Computed values

formula  symmetry  method  formation energy from the elements [eV atom⁻¹]
WMo3Te8  P-6m2  rVV10  -0.13